First-principles data

transition-state theory on ωB97M-V//r²SCAN+rVV10 gives the reaction [C3H7O]* + HfCl4 → Cl* + [C3H7O]HfCl3 at a full inhibitor layer of isopropanol (bound by iPrOH + OH* → C3H7O* + H2O; 5.0 per nm²) on amorphous HfO2 with 6.7 OH per nm² (1.19 nm² cell, gas at 10 Pa) (remark: not checked against measurements; from a constrained structure, not a true saddle; one patch of a glass that a learned potential made; other bonds change too; the top may be a constrained point on the way into the layer; with estimated vibrations) a log10 of the net rate per site in s⁻¹, ignoring competing reactions (150 °C) of -5.2, a log10 of the net rate per site in s⁻¹, ignoring competing reactions (250 °C) of -4.4 and a log10 of the net rate per site in s⁻¹, ignoring competing reactions (350 °C) of -3.8. optB88-vdW//r²SCAN+rVV10 gives the reaction MoCl5 → MoCl4* + Cl* at a full inhibitor layer of (3-aminopropyl)triethoxysilane (bound by APTES → SiC7H18NO2* + C2H5O*; 1.3 per nm²), less one molecule per cell, on bare W(110) (1.48 nm² cell) (remark: not checked against measurements; its electronic state is in doubt) an activation barrier (from the adsorbed state) of 0.09 eV. transition-state theory on ωB97M-V//r²SCAN+rVV10 gives the reaction O-H* + MoO2Cl2 → O-MoO2Cl* + HCl at a full inhibitor layer of pinacolborane (bound by HBpin + H* → BC6H12O2* + H2; 2.7 per nm²), less one molecule per cell, on amorphous Al$_{2}$O$_{3}$ with 7.2 OH per 100 Å² of surface (supercell area 1.11 nm², p$_{gas}$ = 10 Pa) (remark: not checked against measurements; one patch of a glass that a learned potential made; other bonds change too; the slab has a lower form; with estimated vibrations) a log10 of the net rate per site in s⁻¹, ignoring competing reactions (250 °C) of 2.7, a log10 of the net rate per site in s⁻¹, ignoring competing reactions (400 °C) of 2.5 and a log10 of the net rate per site in s⁻¹, ignoring competing reactions (550 °C) of 1.9. transition-state theory on rev-vdW-DF2//r²SCAN+rVV10 predicts that the reaction TiBr4 → TiBr3* + Br* at a full inhibitor layer of aniline (bound by aniline → C6H6N* + ½ H2; 5.4 per nm²) on bare Cu(111) surface (supercell area 1.48 nm², p$_{gas}$ = 10 Pa) (remark: not checked against measurements; a surface atom is drawn up, over an unknown barrier; from a constrained structure, not a true saddle; the inhibitors move aside, over an unknown barrier; the top may be a constrained point on the way into the layer; the top of the way in, as none of the reaction's own was located; with estimated vibrations) has a Arrhenius activation energy of the reaction from the adsorbed state (400 °C) of 3.02 eV, a log10 of the rate constant of the reaction from the adsorbed state in s⁻¹ (400 °C) of -9.5 and a log10 of the forward rate per site in s⁻¹, ignoring the reverse reaction (400 °C) of -20.4. transition-state theory on rev-vdW-DF2//r²SCAN+rVV10 predicts that the reaction ZrCp(NMe2)3 → Zr(C5H5)(NMe2)2* + NMe2* (ZrCp(NMe2)3 = (cyclopentadienyl)tris(dimethylamido)zirconium) at a full inhibitor layer of aniline (bound by aniline → C6H6N* + ½ H2; 4.5 per nm²) on bare (100) face of TiN (supercell area 1.78 nm², p$_{gas}$ = 10 Pa) (remark: not checked against measurements; from a constrained structure, not a true saddle; its electronic state is in doubt; the inhibitors move aside, over an unknown barrier; with estimated vibrations) has a Arrhenius activation energy of the reaction from the adsorbed state (250 °C) of 5.07 eV and a log10 of the rate constant of the reaction from the adsorbed state in s⁻¹ (250 °C) of -40.8. transition-state theory on rev-vdW-DF2//r²SCAN+rVV10 predicts that the reaction O-[C3H9Si]* + MoCl5 → O-MoCl4* + [C3H9Si]Cl at a full inhibitor layer of (dimethylamino)trimethylsilane (bound by SiMe3(NMe2) + H* → SiC3H9* + C2H7N; 2.7 per nm²) on OH-terminated a-MoO$_{3}$ (4.1 OH/nm²) as a model for molybdenum native oxide (supercell area 1.46 nm², p$_{gas}$ = 10 Pa) (remark: not checked against measurements; an unconfirmed saddle; one patch of a glass that a learned potential made; with estimated vibrations) has a log10 of the net rate per site in s⁻¹, ignoring competing reactions (250 °C) of -22.4, a log10 of the net rate per site in s⁻¹, ignoring competing reactions (400 °C) of -17.5 and a log10 of the net rate per site in s⁻¹, ignoring competing reactions (550 °C) of -14.4. r²SCAN+rVV10 gives the reaction Hf(MeCp)2Me(OMe) → Hf(MeCp)2(OMe)* + Me* (opening one of the surface's Si-O bonds; Hf(MeCp)2Me(OMe) = methoxo(methyl)bis(methylcyclopentadienyl)hafnium) on amorphous SiO$_{2}$ after drying, with exposed, strained Si and a free OH coverage of 1.4 per nm² (cell footprint 1.45 nm²) (remark: this method missed its lab check on barriers; a higher saddle may lie on the way; one patch of a glass that a learned potential made; the slab has a lower form) an activation barrier (from the adsorbed state) of 0.85 eV and a transition-state energy (relative to the separated reactants) of -1.32 eV. transition-state theory on rev-vdW-DF2//r²SCAN+rVV10 gives the reaction Ru(tmm)(CO)3 → C7H5O3Ru* + H* (by C-H scission; Ru(tmm)(CO)3 = tricarbonyl(trimethylenemethane)ruthenium) at a full inhibitor layer of benzenethiol (bound by PhSH → C6H5S* + ½ H2; 1.9 per nm²) on bare Ru(0001) surface (supercell area 1.57 nm², p$_{gas}$ = 10 Pa) (remark: not checked against measurements; the inhibitors move aside, over an unknown barrier; the top may be a constrained point on the way into the layer; with estimated vibrations) a Arrhenius activation energy of the reaction from the adsorbed state (250 °C) of 1.06 eV, a log10 of the rate constant of the reaction from the adsorbed state in s⁻¹ (250 °C) of 2.2, a log10 of the reverse rate constant in s⁻¹ (250 °C) of 4.5 and a log10 of the reaction probability per collision (250 °C) of -11.5. transition-state theory on r²SCAN+rVV10 predicts that tricarbonyl(trimethylenemethane)ruthenium adsorbed on a full inhibitor layer of phenol (bound by phenol → C6H5O* + H*; 1.7 per nm²) on a-Si$_{3}$N$_{4}$ with an areal density of 4.3 per nm² for NH$_{2}$ and 4.3 per nm² for NH (cell footprint 1.16 nm²) (remark: not checked against measurements; one patch of a glass that a learned potential made; the slab has a lower form; with estimated vibrations) has a Arrhenius activation energy of molecular desorption (250 °C) of 0.65 eV, a log10 of the prefactor of molecular desorption in s⁻¹ (250 °C) of 17.6, a log10 of the rate constant of molecular desorption in s⁻¹ (150 °C) of 9.8, a log10 of the rate constant of molecular desorption in s⁻¹ (250 °C) of 11.3 and a log10 of the rate constant of molecular desorption in s⁻¹ (350 °C) of 12.3. rev-vdW-DF2//r²SCAN+rVV10 gives the reaction Si-H* + Ru(EtCp)2 → Si-Ru(EtCp)* + EtCpH (Ru(EtCp)2 = bis(ethylcyclopentadienyl)ruthenium) at a full inhibitor layer of butanethiol (bound by BuSH + NH2* → C4H9S* + NH3; 3.4 per nm²), less one molecule per cell, on silicon (100)-(2×1) surface in which every dimer carries one NH$_{2}$ group and one hydrogen atom (NH$_{2}$ always on the same side of the row) (cell footprint 1.18 nm²) (remark: not checked against measurements; a spectator ligand has slipped on or left its metal; an unconfirmed saddle) a transition-state energy (relative to the separated reactants) of 1.26 eV.